DFT results

TiTaN2 in I41/amd, O_i center, p(H2O) = p(H2) = 1 bar, assuming no compound formation by r2SCAN+rVV10 on rescaled r2SCAN geometries (remark: not checked against measurements; the real crystal is probably full of vacancies, unlike this ideal one) -> common logarithm of the equilibrium O-to-host atom ratio in solid solution at 100 °C -43.3, common logarithm of the equilibrium O-to-host atom ratio in solid solution at 400 °C -25.1, common logarithm of the equilibrium O-to-host atom ratio in solid solution at 800 °C -16.6
tungsten hemicarbide in P-31m, O_i center, at 1 bar O2, assuming no compound formation by RPBE on rescaled r2SCAN geometries (remark: not checked against measurements) -> common logarithm of the equilibrium O-to-host atom ratio in solid solution at 100 °C -8.0, common logarithm of the equilibrium O-to-host atom ratio in solid solution at 400 °C -6.7, common logarithm of the equilibrium O-to-host atom ratio in solid solution at 800 °C -6.0
molybdenum hemicarbide in Pbcn, O_i center, at 1 bar O2, assuming no compound formation by PBEsol on rescaled r2SCAN geometries (remark: not checked against measurements; the lowest interstitial has a host atom off its site, which may take a high barrier to reach; in the undisturbed crystal it would dissolve less, bind to vacancies more strongly and perhaps move faster) -> common logarithm of the equilibrium O-to-host atom ratio in solid solution at 400 °C -2.5, common logarithm of the equilibrium O-to-host atom ratio in solid solution at 800 °C -3.3